Simulation summary

O hopping along NH(for O)-Si⁴⁺-O in amorphous SiO2, model A (around 116: Si-O-Si 154° and 141°) by PET-MAD (a learned potential) → final-state energy relative to the initial state of the hop 1.56 eV, migration barrier height ΔE_m 2.83 eV
H migration along the Si⁰-Si³⁺-O path at the Si(110)/SiO2 interface (model H, entry 52, Si-Si bond length 2.31 Å, Si-O-Si angle 146°) by PET-MAD (a learned potential) → final-state energy relative to the initial state of the hop 0.368 eV, migration barrier height ΔE_m 1.47 eV
S hopping along Si²⁺-O-Si⁴⁺ at a Si(001)/SiO2 interface, model B (across 21: Si-O-Si 150°) at +2.0% strain by PET-MAD (a learned potential) → final-state energy relative to the initial state of the hop 0.270 eV, migration barrier height ΔE_m 1.21 eV
aluminum diffusion via Si⁰-Si³⁺-O in the rough Si(001)/SiO2 interface model (entry 19, d(Si-Si) = 2.35 Å, ∠Si-O-Si = 140°) by PET-MAD (a learned potential) → final-state energy relative to the initial state of the hop 1.22 eV, migration barrier height ΔE_m 1.39 eV
oxygen diffusion step along O–Si(IV)–O at the interface between (001) silicon and SiO2 (model A, around site no. 21, where the Si–O–Si angles are 144° and 139°) by PET-MAD (a learned potential) → final-state energy relative to the initial state of the hop 0.128 eV, migration barrier height ΔE_m 0.73 eV
P migration along O–Si⁴⁺–O at the Si(111)/SiO2 interface (model A, site 37, Si–O–Si angles 159° and 132°) by PET-MAD (a learned potential) → final-state energy relative to the initial state of the hop 1.12 eV, migration barrier height ΔE_m 2.22 eV
N hopping along Si²⁺-B(for O)-Si⁴⁺ at a Si(001)/SiO2 interface, model B (across 26: Si-O-Si 153°) at +7.0% strain by PET-MAD (a learned potential) → final-state energy relative to the initial state of the hop -0.256 eV, migration barrier height ΔE_m 2.59 eV
Tl migration along O–Si⁴⁺–O at the Si(001)/SiO2 interface (model A, site 17, Si–O–Si angles 142° and 165°) by PET-MAD (a learned potential) → final-state energy relative to the initial state of the hop -2.69 eV, migration barrier height ΔE_m 0.418 eV